With r2SCAN+rVV10, we obtain for polar orthorhombic (Pca21) ZrO2 with Y on 3.12% of the cation sites and H on 1.56% of the anion sites (stress-free, one quasi-random Zr31YO63H cell, single domain, axis 1 the long one and 3 along the polarization as counted from fluorite) (remark: not checked against measurements) an e33 of -1.61 C m⁻², an e31 of -1.57 C m⁻², an e32 of -1.86 C m⁻², an e15 of -0.23 C m⁻² and an e24 of 0.70 C m⁻².

With DFT-r2SCAN, we obtain for an O atom (bonded to 1 Ga and 3 Zn; 2.85 Å from the defect) at interstitial H (charge -1; as a hydroxyl; nearest metals Zn at 2.3 Å, Zn at 2.3 Å, Ga at 2.4 Å, Zn at 2.4 Å and Zn at 2.6 Å) in amorphous Ga-Zn oxide (Ga:Zn = 1:5) (remark: not checked against measurements; a learned potential made the glass; it may ionize in a larger cell; metals trap two of the electrons, and in HSE06 such forms are almost never as stable as charge +1; without the cell's charged background, about 0.2 eV higher per unit of positive charge; with the core hole its sign may differ) a ΔE_B(O 1s, initial state) with respect to the pristine-film O average of 0.04 eV and an O 1s binding energy shift in the initial-state approximation, relative to the same atom without the defect of -0.10 eV.

Calculations on the band of the antisymmetric Ru-C stretch of CH2 bonded to C and Ru (2 modes per cell) at the reacting site after the step Ru(dmbd)(CO)3 → Ru(dmbd)(CO)2* + CO* (dmbd = 2,3-dimethylbutadiene) on bare Mo(110) (1.1 nm² cell) with rev-vdW-DF2 (remark: such values missed their lab check in r2SCAN+rVV10; the product may have lower forms) yield an intensity-weighted average harmonic wavenumber of 340 cm-1.

With r2SCAN+rVV10, we obtain for the band of the O-H stretch of weakly hydrogen-bonded OH bonded to Hf and Si (one mode per cell) at the reacting site after the step O-HfCl3* + H → O-HfCl2* + HCl (earlier: HfCl4 binds at O-H and loses Cl as HCl) on SiO2(101) (α-cristobalite, 4.9 single silanols/nm²) (cell covering 1.6 square nanometres) (remark: such values missed their lab check in r2SCAN+rVV10; the product may have lower forms; rough for a hydrogen-bonded group) an anharmonicity-corrected wavenumber (Morse model) of 3388 cm-1.